DFT results

compound; symmetry; case; theory; energy of formation [eV]
triclinic Ca3Ag4Al7; P-1; neutral antisite silver on the aluminum sublattice (Ag_Al) (6-fold site), 28-atom supercell, referenced to the pure elements; SevenNet-l3i5 (machine-learned potential); 0.1